DFT results

With rev-vdW-DF2, we obtain for the reaction MoCp(NO)* → Mo(NO)* + (Cp)* on Mo(110) (remark: this method puts whole depositions too far uphill; a ligand is bound by another atom than usual) a reaction energy (each species adsorbed separately) of 0.12 eV.
Calculations on the elementary step CH₃C(CH₃)(O)N* + * → CH₃C(CH₃)O* + N* on Cu(111) with rev-vdW-DF2 (remark: not checked against measurements) yield a reaction energy (each species adsorbed separately) of 0.74 eV.
Calculations on the elementary step CH₂CH* + * → CH₂C* + H* on Ru(10-15) with rev-vdW-DF2 (remark: not checked against measurements) yield a reaction energy (each species adsorbed separately) of -0.65 eV.
Calculations on loss of one F atom from adsorbed AlFI₃ to the surface, forming AlI₃* and F*, on Al-terminated Al₃Ti(110) with rev-vdW-DF2 (remark: this method puts whole depositions too far uphill) yield a reaction energy (each species adsorbed separately) of -0.50 eV.
Calculations on the reaction [C2H6N]* + Ru(dmbd)(CO)3 → [C2H6N]Ru(dmbd)(CO)2* + CO (Ru(dmbd)(CO)3 = tricarbonyl(2,3-dimethylbutadiene)ruthenium) at a full inhibitor layer of bis(dimethylamino)dimethylsilane (bound by SiMe2(NMe2)2 → SiC4H12N* + C2H6N*; 1.1 per nm²) on clean TiN(100) (supercell area of 1.78 nm²) with optB88-vdW//r2SCAN+rVV10 (remark: not checked against measurements) yield a reaction energy (from the separated reactants to the separated products) of 0.58 eV.
With RPBE//rev-vdW-DF2, we obtain for the conversion of H₂O* + Cl* into HCl* + OH* on the Si-terminated IrSi(011) slab (bulk cell with b < a < c) (remark: not checked against measurements) a reaction energy (each species adsorbed separately) of 0.45 eV.
Calculations on the AlH(CH₃)₂Br* + TiBr₃* ⟶ Al(CH₃)₂Br* + TiHBr₃* step at the Al-terminated γ-TiAl (110) slab with r2SCAN+rVV10//rev-vdW-DF2 (remark: this method puts whole depositions too far uphill; a bond is so stretched that an adsorbate may be little more than its pieces; the energy of spin polarization is rev-vdW-DF2's; the slab's lower magnetic state isn't used) yield a reaction energy (each species adsorbed separately) of -0.41 eV.
Calculations on decomposition of adsorbed CH₂CCH to adsorbed CH₂C and adsorbed CH on the Ir(111) surface with optB88-vdW//rev-vdW-DF2 (remark: not checked against measurements) yield a reaction energy (each species adsorbed separately) of -0.58 eV.